| Formula | Space group | Functional | V/N [A^3/atom] |
|---|---|---|---|
| ZrSn₄S₁₀ (zirconium tin sulfide) | C2/m, monoclinic | r²SCAN+D3(BJ)-ATM | 23.3 |
| SrAgAuSiTe₃Se | P1, triclinic | PET-OMat-S (machine-learned potential) | 31.4 |
| Ti₄CN₂ | P1, triclinic | r²SCAN | 11.0 |
| PbSn4SeTe4 | I4/mmm | rev-vdW-DF2 | 33.1 |
| intermetallic TaTiFe | Imma, orthorhombic | r²SCAN+rVV10 | 14.9 |
| Ga₃AlN₃As | Pm, monoclinic | GGA-PBEsol | 13.5 |
| HfZr5Al2N2 | Amm2 | GGA-PBEsol | 17.0 |
| intermetallic U₄PdPt₃Au₁₆ | P-43m, cubic | GGA-PBEsol | 18.5 |